Relaxed structures from a DFT study of Sn on In's site near the interface of amorphous Al2O3 on amorphous In3GaZn2O8

They can include metastable forms and reference structures, such as a clean host or a free molecule. Learned potentials proposed many of the starting structures, and made any amorphous part.

A periodic cell (Al104Ga20In59O316SnZn40, charge +1), relaxed in HSE06:
540
Lattice="11 11 0 -11 11 0 0 0 26.1985" pbc="T T T"
O -3.464 9.467 0.245
O 7.538 9.466 0.247
O 0.327 10.058 0.205
O 0.33 21.061 0.205
In -2.753 3.522 0.391
In -2.752 14.519 0.394
O -5.467 7.182 0.611
O 5.532 7.18 0.611
In 2.582 3.751 0.658
In 2.585 14.751 0.656
Zn -4.077 11.225 0.803
Zn 6.923 11.225 0.796
Zn -7.403 11.34 0.77
Zn 3.597 11.336 0.767
O -1.759 5.168 1.025
Ga -5.258 5.3 1.043
O -1.75 16.163 1.023
Ga -5.257 16.298 1.046
In 3.464 7.462 1.092
O 1.312 7.708 1.137
In -1.62 9.089 1.078
O -5.006 14.195 1.141
O 5.994 14.194 1.137
In 3.468 18.466 1.097
O 1.316 18.712 1.137
In -1.615 20.093 1.077
O 3.872 5.219 1.418
In 0.098 6.008 1.413
O 3.871 16.221 1.417
In 0.106 17.01 1.409
Zn 0.06 2.409 1.611
Zn 0.06 13.413 1.61
O -1.812 2.256 1.705
O -7.727 9.673 1.748
O 3.269 9.669 1.744
O -1.812 13.255 1.71
Zn -9.665 9.712 1.949
Zn 1.332 9.708 1.948
O -7.696 13.034 1.923
O 3.304 13.029 1.918
O 1.052 3.969 2.274
O 1.057 14.968 2.271
O -1.541 7.489 2.404
O -5.138 11.131 2.437
O 5.861 11.125 2.43
O -1.528 18.486 2.397
O -2.142 10.496 2.581
O 8.866 10.495 2.582
O -10.129 11.791 2.575
O 0.867 11.791 2.571
Zn -2.534 5.725 2.723
Zn -2.523 16.724 2.719
O -4.474 5.666 2.755
In -5.638 13.131 2.777
In 5.363 13.126 2.769
O -4.463 16.667 2.753
O 3.915 7.263 3.147
O -7.077 7.264 3.152
Zn 4.126 5.173 3.421
Zn 4.133 16.166 3.418
Zn -2.121 2.707 3.535
Ga -0.67 11.087 3.496
Ga 10.334 11.084 3.505
Ga -8.648 12.533 3.481
Ga 2.352 12.531 3.474
Zn -2.119 13.706 3.54
O 0.567 6.495 3.609
In -6.737 9.441 3.581
O 0.249 9.436 3.634
In 4.265 9.436 3.573
O 0.585 17.495 3.604
O 0.259 20.437 3.637
O 7.166 12.957 3.949
O -1.561 4.491 4.022
O -3.834 12.963 3.957
O -1.551 15.49 4.023
Ga -0.798 7.731 4.11
In 7.263 10.697 4.147
Ga -0.78 18.729 4.1
O -4.864 8.934 4.207
O 6.139 8.93 4.199
In -3.74 10.7 4.156
O -6.263 14.508 4.189
O 4.733 14.495 4.184
In 0.647 4.428 4.31
Zn 2.312 7.094 4.281
O -7.476 11.339 4.297
O 3.516 11.33 4.291
In 0.658 15.431 4.307
Zn 2.328 18.093 4.297
O -0.954 1.48 4.614
In -4.575 6.903 4.58
In 6.439 6.901 4.574
O -0.964 12.469 4.62
O 2.665 5.263 4.836
O 2.677 16.258 4.837
O 1.776 2.573 4.893
O 1.774 13.571 4.885
O -2.462 7.136 4.998
O -2.449 18.137 4.989
O -8.055 8.691 5.237
O 2.933 8.688 5.224
Zn 1.18 9.488 5.382
Zn 1.192 20.488 5.389
O -2.19 10.168 5.604
O 8.825 10.18 5.59
In -4.686 13.886 5.622
In 6.312 13.881 5.612
O -4.146 4.992 5.681
O -4.133 15.998 5.689
O -0.168 8.099 5.896
O -0.154 19.094 5.886
Zn -6.667 11.508 6.047
O -4.646 11.503 6.003
Zn 4.329 11.501 6.037
O 6.345 11.491 5.986
In -2.043 4.979 6.052
In -2.029 15.982 6.051
In 3.117 3.873 6.212
O 5.164 6.927 6.25
In 3.118 14.865 6.215
O 0.103 4.851 6.285
O -5.824 6.943 6.276
O 0.116 15.857 6.284
Zn 1.165 1.593 6.537
In -1.859 12.046 6.485
In 9.164 12.053 6.481
Zn 1.152 12.587 6.518
O -6.481 13.395 6.62
O 4.522 13.381 6.616
O -2.889 2.942 6.753
In -2.134 8.398 6.826
O -2.893 13.955 6.77
In -2.106 19.406 6.805
O -9.84 10.657 6.876
O 1.173 10.652 6.874
Zn 0.365 6.57 7.056
In 3.877 8.228 7.096
In -7.108 8.254 7.123
Zn 0.382 17.574 7.062
Zn -5.146 5.464 7.311
Zn -5.144 16.471 7.307
O -0.4 2.028 7.512
O -0.409 13.032 7.49
O -1.66 6.414 7.641
O -6.678 10.285 7.603
O 4.332 10.255 7.589
O -1.651 17.42 7.638
O 2.123 2.837 7.763
O 2.125 13.809 7.755
O 1.783 7.749 7.868
O 7.18 8.743 7.92
O 1.779 18.765 7.872
O -3.817 8.745 7.985
In -4.558 10.757 8.005
In 6.456 10.759 7.982
O 4.168 4.718 8.089
O 4.164 15.701 8.079
Ga 0.928 9.461 8.217
Ga 0.928 20.471 8.23
O -2.638 11.555 8.407
O 8.366 11.556 8.399
In -6.997 13.534 8.704
In 4.004 13.525 8.701
O -0.81 9.142 8.81
In 7.775 13.77 8.849
O -0.826 20.148 8.794
O -4.187 4.806 8.92
O -5.041 12.729 8.94
O 5.953 12.691 8.938
In -3.214 13.765 8.862
O -4.199 15.879 8.958
In 0.366 3.023 9.115
In 0.365 13.995 9.104
Zn -2.38 5.589 9.246
O -6.629 8.021 9.222
O 4.395 7.971 9.2
Zn -2.344 16.583 9.239
O -1.572 3.838 9.72
O -1.571 14.833 9.715
Zn 2.237 7.526 9.819
In 6.56 8.107 9.781
O -9.18 9.646 9.844
O 1.855 9.63 9.82
In 3.983 10.079 9.789
Zn 2.24 18.514 9.821
In -4.455 8.145 9.874
In -7.041 10.087 9.852
In 4.819 5.213 10.037
O -7.708 12.048 9.968
O 3.31 12.023 9.97
In 4.787 16.216 10.037
O 6.072 10.108 10.188
O -4.931 10.176 10.179
In -1.722 11.08 10.187
In 9.282 11.102 10.182
O -0.101 12.287 10.326
Ga -0.882 19.068 10.339
O -0.109 1.322 10.351
O 1.787 3.829 10.399
O -2.513 7.191 10.414
Ga -0.872 8.055 10.351
O 1.785 14.763 10.396
O -2.542 18.196 10.404
Zn 1.556 11.44 10.643
O 0.478 17.912 10.631
O 0.515 6.922 10.653
Zn -9.452 11.456 10.665
O -6.417 14.28 10.718
O 4.585 14.262 10.715
Zn -5.056 12.624 10.928
O -3.029 12.669 10.891
Zn 5.941 12.678 10.935
O 7.958 12.677 10.892
O 3.172 17.321 11.046
O 3.214 6.405 11.123
O -5.022 6.508 11.129
O 5.92 6.559 11.206
O -1.167 9.514 11.532
O -1.186 20.527 11.517
Ga 2.955 13.829 11.58
Ga -8.048 13.865 11.579
In 1.38 16.337 11.845
In -1.802 2.971 11.885
In 1.357 5.35 11.88
In -1.804 13.957 11.9
O 3.688 9.423 11.984
O -7.288 9.532 12.015
Zn -3.168 6.415 12.159
Zn -3.117 17.406 12.161
In -6.544 7.478 12.287
Sn 4.454 7.526 12.274
O 2.113 12.335 12.303
O -8.902 12.391 12.303
O -0.174 14.986 12.433
O -0.174 3.983 12.455
O -3.058 4.553 12.628
O -3.071 15.555 12.61
O -4.796 8.535 12.725
O -5.652 12.218 12.694
O 5.334 12.217 12.699
O 2.893 4.198 12.846
O 6.086 8.522 12.827
Zn -5.494 10.328 12.803
Zn 5.543 10.358 12.827
O 2.875 15.147 12.853
O -0.978 1.412 13.32
Ga -1.104 8.975 13.315
O -0.969 12.401 13.309
Ga -1.093 20.005 13.306
O -2.325 7.591 13.517
O -2.362 18.65 13.473
Ga 0.844 1.462 13.607
Ga 0.849 12.456 13.599
O 0.608 8.38 13.748
In -8.547 9.442 13.66
In 2.421 9.444 13.653
O 0.599 19.4 13.739
O 0.826 5.69 14.005
O 3.465 7.486 13.956
O 0.843 16.692 13.984
O 3.389 18.518 14.007
Al -0.066 4.215 14.182
Ga -5.09 13.03 14.213
Ga 5.892 13.047 14.222
O 5.664 14.885 14.249
Al -0.052 15.221 14.158
Al -3.494 4.216 14.301
O -5.322 14.876 14.259
Al -3.485 15.216 14.294
Zn 3.843 4.446 14.405
O -3.282 13.415 14.442
Zn 3.833 15.483 14.388
O 7.698 13.415 14.463
In -3.902 8.505 14.604
O -9.644 10.968 14.557
O 1.363 10.966 14.562
In 7.129 8.516 14.65
O -4.649 10.459 14.685
O 6.373 10.466 14.692
O 0.938 13.891 14.742
O 0.943 2.897 14.752
O -1.576 9.942 14.835
O 9.409 9.943 14.839
Al 0.724 18.098 14.943
Al 0.7 7.09 14.969
O -1.57 15.493 15.025
O -1.572 4.486 15.072
In -1.853 12.086 15.216
In 9.141 12.093 15.223
O -3.738 5.695 15.374
O -3.723 16.708 15.363
O -7.951 9.376 15.722
O 3.051 9.35 15.679
O -0.827 18.261 15.845
O 4.055 5.773 15.921
O -0.822 7.26 15.885
Al -7.382 7.628 15.857
Al 3.648 7.619 15.871
O -5.74 12.574 15.937
O 5.241 12.572 15.937
O 4.033 16.77 15.919
Al -2.053 5.97 15.975
O -5.396 7.677 15.954
O 5.616 7.681 15.963
Al -2.031 16.951 15.964
O 1.927 6.875 16.178
O 1.896 17.873 16.206
O 3.023 3.535 16.281
Al -1.254 8.974 16.32
Al -9.178 10.533 16.266
Al 1.833 10.521 16.272
Al -4.848 11.062 16.305
Al 6.152 11.074 16.314
O 3.002 14.532 16.291
Al -1.24 19.97 16.318
Al -5.251 5.857 16.411
Al 5.771 5.853 16.412
Al 1.218 2.65 16.518
Al 1.221 13.649 16.508
O -2.942 8.482 16.623
O 8.069 8.496 16.647
O -0.619 2.079 16.689
Al 2.374 5.194 16.704
O -0.617 13.072 16.684
Al 2.359 16.196 16.708
O -3.167 11.411 16.793
O 7.829 11.421 16.8
O 0.288 9.72 16.928
O 2.049 12.146 16.877
O -8.948 12.151 16.88
O 0.284 20.727 16.933
O 0.651 4.333 17.031
Al -6.452 13.87 16.963
Al 4.531 13.873 16.965
O 0.635 15.323 17.034
O -5.258 15.184 17.232
O 5.725 15.185 17.233
Al -1.235 3.595 17.392
O -5.514 9.849 17.398
O 5.487 9.85 17.396
Al -1.221 14.581 17.41
Al -4.48 8.278 17.498
Al 6.528 8.28 17.512
O -2.113 16.161 17.54
O -2.12 5.177 17.556
O -2.957 13.893 17.842
O 8.034 13.904 17.835
O -7.171 7.759 17.864
O 3.832 7.763 17.862
O -4.395 6.416 17.972
O -4.383 17.418 17.974
Al -3.748 4.472 18.125
Al -3.735 15.461 18.128
O -8.419 10.272 18.213
O 2.587 10.261 18.186
Al -6.929 9.412 18.343
Al 4.081 9.412 18.356
Al -3.088 12.237 18.35
Al 7.908 12.25 18.355
O 2.532 5.324 18.452
O -6.8 13.045 18.457
O 4.194 13.04 18.457
O 2.526 16.318 18.457
Al 0.824 9.635 18.668
Al -8.464 12.148 18.713
Al 2.531 12.144 18.711
Al 0.825 20.64 18.673
O 1.421 2.595 18.793
O 1.421 13.591 18.798
Al 2.693 6.979 18.961
Al 2.687 17.977 18.957
Al 1.087 4.393 19.084
Al 1.089 15.388 19.095
O -0.802 3.518 19.181
O 1.315 8.021 19.163
O -4.204 8.559 19.25
O -4.54 11.629 19.163
O 6.456 11.63 19.164
O -0.8 14.511 19.195
O 1.31 19.021 19.165
O 6.791 8.557 19.26
O -0.859 9.117 19.266
O -0.86 20.119 19.272
O 0.025 5.781 19.446
O -1.671 11.9 19.361
O 9.322 11.911 19.366
Al -0.119 1.874 19.535
Al -0.116 12.867 19.539
O 0.023 16.777 19.451
O -10.223 11.23 19.556
O 0.793 11.225 19.551
Al -3.809 6.831 19.701
Al -3.806 17.826 19.705
O -3.522 4.775 19.876
Al -1.583 5.069 19.947
Al -0.355 7.464 19.91
O -3.514 15.774 19.877
Al -0.353 18.465 19.912
O -2.095 6.838 20.029
Al -5.936 12.574 19.971
Al 5.061 12.573 19.971
Al -1.58 16.067 19.96
O -2.093 17.836 20.031
O -6.495 9.393 20.135
O 4.506 9.392 20.14
Al -4.647 10.021 20.287
Al 6.356 10.024 20.295
Al -1.538 10.373 20.261
Al 9.466 10.381 20.261
O -7.665 11.913 20.399
O 3.336 11.903 20.395
O 3.416 6.805 20.553
O 3.409 17.805 20.553
O 1.819 4.339 20.901
O -5.092 6.424 20.881
O 5.912 6.421 20.885
O 1.817 15.336 20.906
O -5.107 13.87 20.972
O 5.89 13.869 20.97
O -3.049 10.238 21.058
O 7.954 10.24 21.06
O 0.433 1.927 21.27
Al -6.2 7.801 21.295
Al 4.806 7.798 21.302
O 0.435 12.919 21.272
Al -4.889 15.667 21.335
Al 6.111 15.67 21.33
O -5.45 11.404 21.381
O 5.549 11.403 21.383
O 2.061 9.845 21.55
O -8.941 9.85 21.548
Al -7.228 10.517 21.476
Al 3.773 10.513 21.48
Al -10.064 11.213 21.463
Al 0.939 11.207 21.464
O -1.185 4.662 21.625
Al 2.92 5.524 21.649
O 0.128 7.456 21.621
O -1.184 15.66 21.635
O 0.128 18.455 21.625
O -0.605 10.425 21.731
O 10.392 10.431 21.736
Al 2.919 16.524 21.651
O -4.864 8.831 21.956
O 6.139 8.832 21.959
Al 1.351 3.124 22.089
Al 1.349 14.12 22.093
O 4.335 4.6 22.221
O 4.334 15.599 22.219
Al -4.513 12.713 22.305
Al 6.488 12.715 22.304
Al 1.673 8.176 22.391
Al 1.674 19.178 22.39
Al 0.08 5.779 22.517
Al 0.083 16.779 22.524
O -7.406 8.288 22.583
O 3.597 8.287 22.585
Al -3.475 9.606 22.646
Al 7.53 9.608 22.648
O -2.855 13.317 22.695
O 8.145 13.319 22.693
O -3.845 4.875 22.836
O 1.855 6.326 22.801
O -3.844 15.874 22.84
O 1.855 17.326 22.805
Al -2.199 4.13 22.981
O -8.267 13.437 23.016
O 2.734 13.433 23.015
Al -2.2 15.125 22.986
O 0.608 4.068 23.331
O -7.044 10.939 23.285
O 3.956 10.937 23.287
O 0.61 15.065 23.335
Al -0.584 10.009 23.425
O -10.008 11.434 23.429
O 0.992 11.429 23.428
Al -0.582 21.011 23.427
O -2.059 8.918 23.459
Al -6.882 14.415 23.522
Al 4.117 14.414 23.52
O -2.056 19.918 23.462
O -3.998 11.105 23.557
O 7.002 11.105 23.558
O -5.441 13.399 23.691
O 5.559 13.399 23.689
O -1.227 5.906 23.75
O -1.223 16.906 23.758
O 0.708 8.818 23.858
Al -8.377 11.874 23.876
Al 2.623 11.871 23.877
O 0.711 19.822 23.859
O -6.032 6.453 24.091
O 4.97 6.453 24.091
Al -4.487 5.777 24.239
Al -6.898 7.918 24.212
Al 4.103 7.917 24.214
Al -4.485 16.776 24.242
Al -5.615 10.817 24.335
Al 5.386 10.816 24.334
Al -2.478 12.52 24.256
Al 8.526 12.525 24.255
Al -1.797 7.398 24.405
Al -1.794 18.398 24.409
O -1.675 3.372 24.601
O -1.195 11.328 24.556
O 9.806 11.33 24.559
O -1.676 14.37 24.604
O -3.489 7.133 24.832
O -5.655 9.114 24.806
O 5.345 9.113 24.809
O -3.487 18.133 24.835
Al 0.061 3.829 24.965
Al 0.06 14.828 24.968
O 2.777 8.051 25.347
O -7.009 14.389 25.305
O 3.99 14.389 25.303
O 2.78 19.055 25.349
Al 0.509 0.594 25.351
Al 0.507 11.591 25.352
O -8.672 11.607 25.549
O 2.325 11.605 25.549
O -4.423 4.637 25.59
Al 0.975 8.408 25.62
O -3.56 12.794 25.646
O 7.44 12.796 25.643
Al -5.334 13.581 25.593
Al 5.666 13.582 25.59
O -4.422 15.636 25.593
Al 0.98 19.412 25.619
O -0.783 7.78 25.788
Al -4.498 8.222 25.812
Al 6.503 8.221 25.815
O -5.83 11.762 25.827
O 5.17 11.762 25.825
O -0.778 18.782 25.788
O 0.432 2.31 25.851
O 0.429 13.307 25.851
O 1.008 4.92 25.979
O 1.01 15.919 25.977
